Task: estimate the PBEsol result for Ba<sub>2</sub>CrNiO<sub>6</sub> in P4/mmm, #123.
Answer: density of states within about 0.2 eV of the Fermi energy 0.626 states/eV per atom, spin polarization near E<sub>F</sub> -18.65 % and maximum local spin moment 0.829 μ_B

Task: estimate the PBE result for ordered InAs<sub>0.4</sub>Sb<sub>0.6</sub> in I-4m2, #119.
Answer: average volume per atom 33.7 A^3/atom

Task: estimate the LDA (VWN) result for ZrAlN<sub>2</sub> in P-3m1, #164.
Answer: theoretical band gap E<sub>g</sub> 0.00 eV

Task: estimate the LDA result for Ga2BP3 in Cc.
Answer: static ε<sub>r</sub> 12.3

Task: estimate the PBEsol result for Cd<sub>3</sub>HgTe<sub>2</sub>Se<sub>2</sub> in Pm, #6.
Answer: average volume per atom 31.4 A^3/atom

Q: What does PBE give for cubic perovskite SrNbO<sub>3</sub> in Pm-3m, #221 (under an applied pressure of 5 GPa) (remark: doubtful)?
A: The density of states within about 0.2 eV of the Fermi energy is 0.242 states/eV per atom.

As measured, Ta5Si3 (I4/mcm) has a formation enthalpy of -334.7 kJ/mol, or -0.43364 eV/atom (298 K).
Task: estimate the LDA result for tetragonal pentatantalum trisilicide (remark: doubtful: it includes the strain energy of another functional's geometry).
Answer: formation energy per atom -0.63 eV per atom

In the lab, Nb (Im-3m) shows a bulk modulus of 169 GPa (bcc).
Task: estimate the PBEsol result for niobium.
Answer: incompressibility 184 GPa

Q: What does r2SCAN+D3(BJ) give for Al4TeSeS2 in P3m1 ((0001) biaxial strain, ε = +0.5%)?
A: The average volume per atom is 24.8 A^3/atom.

Task: estimate the PBEsol result for MgCdW<sub>2</sub>O<sub>8</sub> in P2, #3 (remark: doubtful).
Answer: m<sub>h</sub>* (harmonic average over directions) 2.277 m₀

Task: estimate the PET-MAD-S 1.6 (machine-learned potential) result for InGaAsSb in R3m, #160.
Answer: average volume per atom 28.8 A^3/atom

Q: What does PBE give for GaAlO3 in R3c (-1% uniaxial strain along [0001]) (remark: doubtful)?
A: The applied uniaxial stress (σ > 0 for tension) is -3.177 GPa.